First-principles data

Cd$_3$RhScZn (space group No. 160) / PET-OMAD-S (machine-learned potential) (remark: doubtful: the cell and its end members may not have kept one structure) / mixing enthalpy with respect to F$\bar{4}$3m ScRhZn$_4$ and F$\bar{4}$3m ScRhCd$_4$ 23.23 meV atom⁻¹
Al$_3$InMg$_2$Se$_8$ (space group No. 166) / DFT-HSE06 / computed bandgap 2.02 eV
Ge$_5$N$_8$Sn (space group No. 216), biaxially strained by -1.6% in the (001) plane / BEEF-vdW / V/N 10.7 A^3/atom
Bi$_3$SbSe$_2$Te$_4$ (space group No. 6) / PET-OMAD-S+D3(BJ) (machine-learned potential) / V/N 29.4 A^3/atom
ScTiZr6Cu4 (space group I4mm), +2.4% biaxial strain in the (001) plane / HSEsol / mean density of states in a window of roughly ±0.4 eV centred on E$_F$ 0.493 states/eV per atom / strain-induced change in total energy 9.951 meV atom⁻¹ / average in-plane normal stress (+ tensile, − compressive) 3.582 GPa
In4Si3GeO14 (space group Pm) / DFT-PBEsol (remark: without LO-TO splitting) / highest optical phonon frequency at Γ 1036 cm⁻¹
AsMg$_2$PSr (space group No. 156) / DFT-PBEsol / V/N 23.7 A^3/atom
GaBr2I (space group C2/m), at 1 GPa / MGGAC / computed min. direct gap 3.932 eV
AsNbP (space group No. 12), shear strain of +1.2% between the [001] and [010] directions / DFT-r2SCAN / lowest optical phonon frequency at Γ (imaginary shown as negative) 144.8 cm⁻¹
PS$_3$Sn (space group No. 148), -1% strain applied along the [11$\bar{2}$0] axis / DD-r2SCANH / computed bandgap 2.31 eV
AgCr4NiTe8 (space group F-43m) / PET-OMat-S (machine-learned potential) / arithmetic mean of the Voigt and Reuss shear moduli 14.98 GPa / Young's modulus (Voigt–Reuss–Hill average) 41.02 GPa / elastic stiffness constant C$_{11}$ 77.92 GPa / elastic stiffness constant C$_{12}$ 39.50 GPa / elastic stiffness constant C$_{44}$ 12.67 GPa / Voigt-Reuss-Hill Poisson ratio ν$_{VRH}$ 0.369
Hf$_2$NPd (space group No. 166) / DFT-r2SCAN / resistivity ρ at 300 K 36.0 μΩ cm